[r2SCAN+rVV10] Ge3SeTe2 [P3m1]: formation energy = -0.1 eV/atom
[MACE-MPA-0+D3(BJ) (machine-learned potential)] ScInO3 [Pmn21]: formation energy = -2.6 eV/atom